Q: What does PET-MAD-S 1.6 (machine-learned potential) give for monoclinic La3PdPtGe2 in C2/c?
A: The G_Hill is 22.56 GPa, the aggregate Young's modulus Y (VRH) is 60.04 GPa, the highest Γ-point phonon frequency of the simulation cell is 201.3 1/cm, the energy of mixing ΔE_mix (reference states: La3Pd2Ge2 and La3Pt2Ge2, both in space group Immm) is -0.041 meV/atom, the VRH Poisson's ratio is 0.331 and the longitudinal wave velocity of the polycrystalline aggregate is 3.322 km/s.

Task: estimate the EAM (force field) result for rhombohedral Ni2Cu2Al3 in R3m (remark: doubtful: it relaxed to a cell whose proportions differ from the given one's by over 8%).
Answer: G_Hill 28.14 GPa, aggregate Young's modulus Y (VRH) 75.11 GPa, C11 111.1 GPa, C12 52.74 GPa, C13 51.82 GPa and C33 153.0 GPa

Q: What does PET-MAD-S 1.6 (machine-learned potential) give for Au5Ga2SnPb in Cm?
A: The G_Hill is 16.28 GPa, the aggregate Young's modulus Y (VRH) is 45.73 GPa, the highest Γ-point phonon frequency of the simulation cell is 185.5 1/cm, the energy of mixing ΔE_mix (reference states: Au5Ga2Sn2 and Au5Ga2Pb2, both in space group P-1) is 1.063 meV/atom, the VRH Poisson's ratio is 0.404 and the longitudinal wave velocity of the polycrystalline aggregate is 2.813 km/s.

Task: estimate the PBEsol result for orthorhombic CdZn3S2Se2 in Amm2.
Answer: G_Hill 25.94 GPa, aggregate Young's modulus Y (VRH) 68.93 GPa and VRH Poisson's ratio 0.328

Q: What does PBEsol give for monoclinic HAlSeO5 in C2/c?
A: The G_Hill is 51.06 GPa, the aggregate Young's modulus Y (VRH) is 125.2 GPa, the VRH Poisson's ratio is 0.226, the longitudinal wave velocity of the polycrystalline aggregate is 6.257 km/s, the S-wave velocity of the polycrystalline material is 3.722 km/s and the θ_D from elastic constants is 559.8 K.

Task: estimate the PBEsol result for orthorhombic BaSrAl4O8 in Imm2.
Answer: G_Hill 49.24 GPa, aggregate Young's modulus Y (VRH) 124.5 GPa and VRH Poisson's ratio 0.265

Q: What does PET-OMat-S+D3(BJ) (machine-learned potential) give for triclinic Bi4Sb2Se4S2Te3 in P-1?
A: The G_Hill is 18.06 GPa, the aggregate Young's modulus Y (VRH) is 46.26 GPa, the highest Γ-point phonon frequency of the simulation cell is 221.6 1/cm, the energy of mixing ΔE_mix (reference states: Bi6Se4S2Te3 and Sb6Se4S2Te3, both in space group P-1) is -2.187 meV/atom and the VRH Poisson's ratio is 0.281.

Q: What does MACE-MPA-0 (machine-learned potential) give for monoclinic La4Zn4SiGe3 in C2?
A: The G_Hill is 46.56 GPa, the aggregate Young's modulus Y (VRH) is 113.6 GPa, the highest Γ-point phonon frequency of the simulation cell is 314.8 1/cm, the energy of mixing ΔE_mix (reference states: LaZnSi and LaZnGe, both in space group I-4m2) is 1.164 meV/atom, the VRH Poisson's ratio is 0.220 and the longitudinal wave velocity of the polycrystalline aggregate is 4.520 km/s.

Task: estimate the PBEsol result for chalcopyrite-type ZnGeP2.
Answer: G_Hill 51.30 GPa, aggregate Young's modulus Y (VRH) 127.7 GPa, C11 130.6 GPa, C12 59.08 GPa, C13 60.18 GPa and C33 130.2 GPa

Task: estimate the HSE06 result for monoclinic CsRbAg6Te4 in C2/m.
Answer: G_Hill 5.09 GPa, aggregate Young's modulus Y (VRH) 12.80 GPa, VRH Poisson's ratio 0.258, longitudinal wave velocity of the polycrystalline aggregate 1.807 km/s, S-wave velocity of the polycrystalline material 1.032 km/s and θ_D from elastic constants 99.95 K

Q: What does PBEsol give for CaAgF4 in I41/a?
A: The G_Hill is 22.40 GPa, the aggregate Young's modulus Y (VRH) is 60.42 GPa, the C11 is 132.9 GPa, the C12 is 99.92 GPa, the C13 is 43.87 GPa and the C33 is 57.42 GPa.

Q: What does PET-OMAD-S+D3(BJ) (machine-learned potential) give for monoclinic Sc2Sb2S3Te3 in Pm?
A: The G_Hill is 22.73 GPa, the aggregate Young's modulus Y (VRH) is 56.51 GPa, the highest Γ-point phonon frequency of the simulation cell is 293.7 1/cm, the VRH Poisson's ratio is 0.243, the longitudinal wave velocity of the polycrystalline aggregate is 3.507 km/s and the S-wave velocity of the polycrystalline material is 2.043 km/s.

Task: estimate the PBEsol result for monoclinic YInGaN3 in P2_1.
Answer: G_Hill 46.80 GPa, aggregate Young's modulus Y (VRH) 126.4 GPa, VRH Poisson's ratio 0.351, longitudinal wave velocity of the polycrystalline aggregate 5.824 km/s and S-wave velocity of the polycrystalline material 2.792 km/s

Task: estimate the PET-OMat-S (machine-learned potential) result for rhombohedral Ba2Pt6GaAs in R-3m.
Answer: G_Hill 25.28 GPa, aggregate Young's modulus Y (VRH) 69.81 GPa, C11 155.0 GPa, C12 81.40 GPa, C13 74.63 GPa and C33 117.6 GPa

Q: What does PET-OMAD-S (machine-learned potential) give for hexagonal Hf3RhPd2Al3 in P-62m?
A: The G_Hill is 49.65 GPa, the aggregate Young's modulus Y (VRH) is 133.5 GPa, the C11 is 213.8 GPa, the C12 is 98.68 GPa, the C13 is 130.5 GPa and the C33 is 151.8 GPa.

Q: What does MACE-MPA-0+D3(BJ) (machine-learned potential) give for rhombohedral Sn2La3BiPb2O12 in R3?
A: The G_Hill is 27.63 GPa, the aggregate Young's modulus Y (VRH) is 73.54 GPa, the C11 is 164.5 GPa, the C12 is 100.2 GPa, the C13 is 56.12 GPa and the C33 is 55.08 GPa.